First-principles data

Within r2SCAN, Pd2Zn3Al2 (space group C2/m) is found to have an atomic volume of 14 A^3/atom.

Within r2SCAN, monoclinic Ba$_{6}$La$_{2}$Ga$_{4}$O$_{15}$ (space group Cc, #9) is found to have an atomic volume of 16 A^3/atom.

CsAg3ZrTe4 (space group P21/m) was studied in r²SCAN+rVV10, where its atomic volume equals 33 A^3/atom.

Within r²SCAN+rVV10, monoclinic KAgZnCl$_{5}$ (space group C2/c, #15) is found to have an atomic volume of 26 A^3/atom.